Simulation summary

Within DFT (r2SCAN), Y2TeS2 (Pnma, No. 62) (temperature: 300) is found to have a r2SCAN BTE lattice thermal conductivity along c at 300 K of 2.76 W/m·K.
Within r2SCAN+rVV10, Ti2SnO6 (P4_2/mnm, No. 136) (remark: without LO-TO splitting) is found to have a highest-frequency Γ mode without LO–TO splitting of 801 cm^-1.
NaSrDyWO6 (F-43m, No. 216) was studied in hybrid DFT (HSE06) (remark: 4f levels left out), where its computed min. direct gap equals 3.98 eV.
Within Boltzmann equation in the hybrid HSE06, orthorhombic lanthanum borate is found to have a HSE06 BTE fraction of phonon thermal conductivity arising from intermode tunneling at 300 K of 10.71 %, a κL anisotropy (max/min) at 300 K from the HSE06 phonon BTE of 1.02, a lattice contribution to the thermal conductivity at 300 K, minimized over direction (Boltzmann equation, HSE06 hybrid functional) of 3.13 W/m·K, a mode-averaged phonon linewidth normalized by frequency at 300 K with the HSE06 hybrid functional of 3.1 % and a HSE06 lattice thermal conductivity κ_lat at 300 K, averaged over x, y and z of 3.16 W/m·K.